We ran DFT (LDA) on MgGeO<sub>2</sub> (space group P4mm) and found that its conduction-band effective mass is 0.58 m₀.

When ThO2 (space group Fm-3m) (-1% biaxial strain in the (001) plane) is calculated with DFT (LDA) (remark: doubtful), the conduction-band effective mass is 1.49 m₀.

We ran GLLB-SC on antifluorite Na2Se (space group Fm-3m) (+1% biaxial strain in the (110) plane) and found that its conduction-band effective mass is 0.31 m₀.

We ran LDA (VWN) on Sc<sub>2</sub>Ge<sub>2</sub>S<sub>5</sub> (space group P-3m1) and found that its conduction-band effective mass is 0.35 m₀.

We ran rev-vdW-DF2 on InBN2 (space group R3m) and found that its conduction-band effective mass is 0.11 m₀.

We ran BLYP+D3(BJ) on B<sub>2</sub>NP (space group P-6m2) and found that its conduction-band effective mass is 0.13 m₀.

We ran DFT-PBE on Cd<sub>4</sub>SbB<sub>3</sub>O<sub>10</sub> (space group Cm) (biaxially strained by -2% in the (010) plane) and found that its conduction-band effective mass is 0.95 m₀.

We ran DFT-PBE on Ba2LaNbO6 (space group C2/m) (-2.4% biaxial strain in the (001) plane) (remark: doubtful) and found that its conduction-band effective mass is 0.80 m₀.

When Al3PAs2 (space group I-4m2) is calculated with LAK (remark: doubtful), the conduction-band effective mass is 0.35 m₀.

We ran GFN1-xTB (tight binding) on W3MoSe7Te (space group Cm) (remark: doubtful) and found that its conduction-band effective mass is 0.66 m₀.

We ran DFT (r2SCAN) on Be<sub>2</sub>ZnBr<sub>6</sub> (space group C222) and found that its conduction-band effective mass is 0.47 m₀.

When cubic silicon nitride is calculated with BLYP, the conduction-band effective mass is 0.39 m₀. When Si3N4 (amorphous) is measured, the electron mass is 0.5 m_e (film, approximate value).

We ran DFT (LDA) on cubic SbNa<sub>3</sub> and found that its conduction-band effective mass is 0.04 m₀.

We ran DFT (r2SCAN) on WMoS<sub>2</sub>Se<sub>2</sub> (space group Pm) ((001) in-plane biaxial strain of -1.5%, no out-of-plane cell relaxation) (remark: doubtful) and found that its conduction-band effective mass is 0.52 m₀.

When Mg<sub>3</sub>SbH<sub>3</sub> (space group Pm-3m) is calculated with WC, the conduction-band effective mass is 0.23 m₀.

When barium tin oxide (space group I4/m) (at the lattice parameters of BaTiO<sub>3</sub>) is calculated with SCAN, the conduction-band effective mass is 0.37 m₀. In the lab, BaSnO3 (Pm-3m) shows an electron mass of 0.4 m_e (film, 298 K, La-doped, epitaxial on (001) SrTiO3, from thermopower vs carrier density).